First-principles data

Calculations on TiMo3N4 (P-6m2) (under +1.5% of biaxial strain in the (0001) plane) with PBE yield a unit cell dimension a of 2.899 Å and a unit-cell parameter c of 11.24 Å.

Calculations on TiZr2N3 (P-3m1) with PBE yield a unit cell dimension a of 3.175 Å and a unit-cell parameter c of 7.732 Å.

With PBEsol, we obtain for a Fe dopant on a Cu site in CoRuCuAl (I-4m2) (1 in 8) a unit cell dimension a of 3.710 Å, a unit-cell parameter c of 7.060 Å, an average distance from the dopant site to its 12 nearest neighbors of 2.569 Å and a relative change in volume per atom of -0.439 %.

Calculations on a Te dopant on a Se site in cubic CoSe2 (6.25% Te) with PBE yield a unit cell dimension a of 5.879 Å, an average distance from the dopant site to its 4 nearest neighbors of 2.551 Å and a relative change in volume per atom of 2.006 %.